Simulation summary

H abstraction from adsorbed AlH₃(N(CH₃)₃) to give adsorbed AlH₂(N(CH₃)₃) and adsorbed H on Ru(0001) with 9.8 O nm⁻² preadsorbed, surface cell area 1.02 nm² by RPBE//rev-vdW-DF2 (remark: the layer rearranges into a higher form than its reference, and a lower one may exist; any barrier to entering the layer is left out) -> saddle-point energy with respect to the gaseous reactant -1.76 eV